We ran transition-state theory on r²SCAN+rVV10 (no better than guessing on published processes) on the initial uptake of HfCl4 with no inhibitor on bare Cu(111) versus bare amorphous HfO2 (precursor at 10 Pa) (remark: this method missed its lab check on sticking probabilities; first steps on ideal surfaces, not a film's selectivity; one patch of a glass that a learned potential made; the limits are for a further step that takes 1 s or no time; this approach missed its lab check on selectivity; uptake on bare HfO2 may be too high) and found that its lower limit of log10 of the uptake rate on Cu(111) over that on bare HfO2 (150 °C) is -3.0, its lower limit of log10 of the uptake rate on Cu(111) over that on bare HfO2 (250 °C) is -5.5, its lower limit of log10 of the uptake rate on Cu(111) over that on bare HfO2 (350 °C) is -7.2, its upper limit of log10 of the uptake rate on Cu(111) over that on bare HfO2 (150 °C) is 0.0, its upper limit of log10 of the uptake rate on Cu(111) over that on bare HfO2 (250 °C) is 0.0 and its upper limit of log10 of the uptake rate on Cu(111) over that on bare HfO2 (350 °C) is 0.0.